Computed values

Task: estimate the r2SCAN-L result for tetragonal NbAu3 (space group P4/mmm).
Answer: near-Fermi-level density of states (DOS, window half-width ≈ 0.4 eV) 0.546 states/eV per atom

Task: estimate the rev-vdW-DF2 result for an ultrathin sheet of rhombohedral dithallium oxide (space group R-3m) (2-layer).
Answer: E_vac − E_VBM 4.91 eV

Task: estimate the HSE12s result for monoclinic Cu2GeSeS2 (space group Cc).
Answer: calculated electronic band gap 1.28 eV

Q: What does HISS give for NaPbIrH6 (space group F-43m)?
A: The calculated electronic band gap is 3.35 eV.